Simulation summary

Q: What does N12 give for the Li_Cu defect in AuCu3 [P63/mmc] (1 in every 18 substituted)?
A: The electronic density of states near the Fermi level (within about 0.4 eV) is 0.301 states/eV per atom.

Q: What does HISS give for the Ru_Co defect in CoSn2 (cobalt distannide) [I4/mcm] (1 in every 8 substituted)?
A: The electronic density of states near the Fermi level (within about 0.4 eV) is 0.272 states/eV per atom.

Q: What does PBEsol+SOC give for the Co_Nb defect (4-fold site) in tetragonal Nb4N3 (Co doping level: 12.5%)?
A: The electronic density of states near the Fermi level (within about 0.4 eV) is 0.490 states/eV per atom, the total magnetic moment per cell is 1.529 Bohr magnetons, the max. atomic spin moment m_s is 1.335 Bohr magnetons and the maximum on-site orbital magnetic moment (absolute value) is 0.071 Bohr magnetons.

Q: What does DFT-PBEsol give for Zr10Ga2CdIn3 [Fmm2]?
A: The electronic density of states near the Fermi level (within about 0.4 eV) is 1.110 states/eV per atom and the energy of mixing ΔE_mix (reference states: Zr5GaCd2 and Zr5GaIn2, both in space group I4/mcm) is -0.281 meV atom⁻¹.

Task: estimate the DFT-r2SCAN result for the Al_Ge defect (4-fold site) in Sr2ScIr4Ge3 [P-4m2] (1 in every 12 substituted).
Answer: electronic density of states near the Fermi level (within about 0.4 eV) 0.381 states/eV per atom

Task: estimate the DFT-r2SCAN result for a neutral N vacancy in Sr4Au2N [I4/mmm] (35-atom cell).
Answer: electronic density of states near the Fermi level (within about 0.4 eV) 0.471 states/eV per atom

Task: estimate the DFT-PBEsol result for Ti6VRh5 [C2/m].
Answer: electronic density of states near the Fermi level (within about 0.4 eV) 0.911 states/eV per atom

Q: What does DFT-PBEsol give for Hf2ZrC3 [P-1]?
A: The electronic density of states near the Fermi level (within about 0.4 eV) is 0.151 states/eV per atom.